Calculated properties

With HSE06 on r2SCAN geometries, we obtain for an O atom (bonded to 1 In, 1 Ga and 1 Zn; 3.75 Å from the defect) at interstitial H (charge -1; as H on metal; nearest metals Ga at 1.7 Å, Zn at 1.7 Å, Ga at 3.0 Å, In at 3.3 Å and Ga at 3.4 Å) in InGaZnO4 in the amorphous state (remark: such values missed their lab check; a learned potential made the glass; the structure isn't a minimum in HSE06; usually not the lowest form at this charge) a C_Q(¹⁷O) of 5.02 MHz.